N2H4* → 2 NH2* on O-precovered Ru(10-15) (8.9 O/nm²), simulation cell of 1.35 nm² in the surface plane / harmonic transition-state theory on rev-vdW-DF2 (remark: this method missed its lab check on clean surfaces' barriers; the layer rearranges into a higher form than its reference, and a lower one may exist; the search may have missed a lower arrangement of the layer; any barrier to entering the layer is left out) / log₁₀ of the reaction probability per gas-surface collision at 300 °C, without blocking by the layer 0.0